DFT results

Within r2SCAN+rVV10, the reaction MoCl5 → MoCl4* + Cl* at a full inhibitor layer of acetylacetone (enol) (bound by Hacac → C5H7O2* + ½ H2; 2.7 per nm²) on clean (110) facet of W (1.48 nm² cell) (remark: not checked against measurements; an unconfirmed saddle; other bonds change too; the inhibitors move aside, over an unknown barrier) is found to have a transition-state energy (relative to the separated reactants) of -1.21 eV, an activation barrier (from the adsorbed state) of 0.50 eV and a shift of the transition-state energy by the inhibitor (inhibited less uninhibited surface, each at its best site) of 5.55 eV.
A B interstitial in 4H-SiC (net spin 0 μB at charge +3 and 1 μB at charge +2, in a metastable form at charge +2) was studied in r²SCAN (remark: from an extrapolated curve; such values missed their lab check), where its relaxation energy (charge +2, from the geometry of charge +3) equals 1.38 eV.
Within HSE06, the F–H complex (F_i–H_i) in cubic In2O3 (in its lowest form at each charge) (remark: not checked against measurements) is found to have a change in formation energy at a hydrostatic volume change of -1.5% (charge 0) of 163 meV, a change in formation energy at a hydrostatic volume change of +1.5% (charge 0) of -158 meV, a change in formation energy at -2% biaxial strain in the (001) plane in the most favourable orientation (charge 0) of 210 meV, a change in formation energy at +2% biaxial strain in the (001) plane in the most favourable orientation (charge 0) of -238 meV, a change in formation energy at -1% strain under uniaxial stress along [110] in the most favourable orientation (charge 0) of 0 meV and a change in formation energy at +1% strain under uniaxial stress along [110] in the most favourable orientation (charge 0) of -82 meV.
the reaction Al(N(CH3)2)(EtCp)* → Al(EtCp)* + N(CH3)2* on Al/Ni-terminated NiAl(110) was studied in harmonic transition-state theory on rev-vdW-DF2 (remark: this method missed its lab check on barriers), where its log10 of the forward rate constant in s⁻¹ (200 °C) equals 5.5, its log10 of the forward rate constant in s⁻¹ (300 °C) equals 6.8, its log10 of the forward rate constant in s⁻¹ (400 °C) equals 7.7 and its log10 of the backward rate constant in s⁻¹ (300 °C, per site at unit coverages) equals 9.9.
free-standing GeO2 in the rutile structure (P42/mnm, (101) slab, thickness = 3 cation layers) (bare) was studied in r2SCAN+rVV10 (remark: the same calculation in HSE06 missed its lab check; it may have no barrier to the lower form; only metastable; the k-mesh can miss a band edge), where its ionisation energy (from the bulk band edge, mean of both faces) equals 7.54 eV.
CH3CCHC(CH2)O adsorbed on Co/Si-terminated CoSi(100) precovered with 15.4 Si per nm² (1.17 nm² cell) was studied in rev-vdW-DF2 (remark: this method missed its lab check on clean surfaces; the surface itself rearranges), where its formation energy (against CH4(g), H2O(g) and H2(g)) equals 4.16 eV and its change in adsorption energy from the clean surface (positive if weaker) equals -0.26 eV.
Within rev-vdW-DF2, Al(CH3)Br* → AlBr* + CH3* on Al-terminated Al3Ti(110) is found to have a Al-C distance in the transition state (breaking bond) of 2.57 Å, a magnitude of the transition state's imaginary frequency (rigid slab) of 76 cm-1, a net Bader charge on the adsorbate in the transition state of -0.86 e and a zero-point correction to the forward barrier of -0.01 eV.
Within LAK on r2SCAN geometries, a Zn atom (bonded to 4 O; 2.64 Å from the defect) at an O vacancy (charge 0; the missing O was bonded to 1 Ga and 3 Zn; nearest metals Zn at 1.7 Å, Zn at 1.8 Å, Ga at 1.8 Å, Zn at 2.6 Å and In at 3.4 Å) in InGaZnO4 in the amorphous state (remark: such values missed their lab check; a learned potential made the glass) is found to have a quadrupole coupling C_Q of ⁶⁷Zn of -23.1 MHz.
wurtzite GaN with B on 8.33% of the cation sites ((0001) film at -2% biaxial strain, one quasi-random Ga44B4N48 cell, single domain) was studied in LDA (remark: the same calculation in r2SCAN+rVV10 missed its lab check), where its piezoelectric constant d33,f of a clamped film (along its normal) equals 0.89 pm/V.
The reaction HfCp(NMe2)3 → Hf(C5H5)(NMe2)2* + NMe2* (HfCp(NMe2)3 = (cyclopentadienyl)tris(dimethylamido)hafnium) at a full inhibitor layer of HCOOH (bound by HCOOH → CHO2* + ½ H2; 6.7 per nm²), less one molecule per cell, on clean (111) facet of Cu (1.48 nm² cell, gas at 10 Pa) was studied in transition-state theory on rev-vdW-DF2//r2SCAN+rVV10 (remark: not checked against measurements; the inhibitors move aside, over an unknown barrier; with estimated vibrations), where its log10 of the rate constant of the reaction from the adsorbed state in s⁻¹ (250 °C) equals 5.2.
Within ωB97M-V//r2SCAN+rVV10 with a CCSD(T) cluster correction, the reaction GeH4(g) + H* → GeH3* + H2(g) (exchange with a surface group; the two bonds swap partners) at a surface Si atom on H-covered Si(001)-2×1, strained by −3.0% in its plane (2.22 nm² cell) (remark: not checked against measurements) is found to have an adsorption energy before reaction (negative if bound) of -0.23 eV, a reaction energy (from the separated reactants to the separated products) of -0.29 eV, a reaction energy (from the separated reactants to the adsorbed products, before desorption) of -0.35 eV and a desorption energy of the gaseous product of 0.06 eV.
Within r2SCAN+rVV10, an O vacancy in the near-interface region of amorphous HfO2 on a single MoS2 layer (3.1 Å into the amorphous HfO2 from interface 1, at a site bonded to 3 Hf) (remark: one site in one model; one charge is only metastable; a lower structure may be missing; the same calculation in HSE06 missed its lab check) is found to have a transition level above valence band of monolayer MoS2 (+2/+1) of 1.74 eV.
Within binary-encounter-Bethe (BEB) theory on Hartree-Fock orbitals with an ωB97M-V threshold, gaseous Fe(C2H4)(CO)3 (name: tricarbonyl(ethylene)iron) (remark: not checked against measurements; Hartree-Fock's electronic state may differ from DFT's; a ground state's spin is unsure) is found to have an electron-impact ionization rate coefficient (Maxwellian electrons, kT = 2 eV) of 6.3e-16 m³/s, an electron-impact ionization rate coefficient (Maxwellian electrons, kT = 3 eV) of 3.4e-15 m³/s, an electron-impact ionization rate coefficient (Maxwellian electrons, kT = 5 eV) of 1.8e-14 m³/s and an electron-impact ionization rate coefficient (Maxwellian electrons, kT = 10 eV) of 9.1e-14 m³/s.
Within r2SCAN+rVV10//rev-vdW-DF2, TiI3(ads) → TiI2(ads) + I(ads) on C54-TiSi2(131) (Si/Ti termination, a < b < c) (remark: this method puts whole depositions too far uphill) is found to have a reaction energy (each species adsorbed separately) of -0.24 eV.
The reaction (O)2AlCl* + H2O → (O)2Al(OH)* + HCl (co-reactant's ligand exchange; following O-H* + AlCl3 → O-AlCl2* + HCl and then O-H* + O-AlCl2* → (O)2AlCl* + HCl; the grafted Al is bonded to two O and one OH of the surface) on hydroxylated α-Al2O3(0001), with 15.3 bridging OH per nm² (1.37 nm² cell) was studied in RPBE//r2SCAN+rVV10 (remark: r2SCAN+rVV10 missed its lab check on barriers; the saddle may be that of another motion), where its activation barrier (from the adsorbed state) equals 0.48 eV, its transition-state energy (relative to the separated reactants) equals 0.21 eV, its reverse barrier (from an intermediate) equals 0.31 eV and its overall barrier (largest rise from any state to a later one, desorption included) equals 0.78 eV.
electron-impact ion-pair formation from gas-phase AlH2Br giving AlH2⁺ and Br⁻ was studied in CCSD(T)//ωB97X-D3(BJ) (remark: not checked against measurements), where its thermochemical threshold energy at 0 K equals 8.26 eV.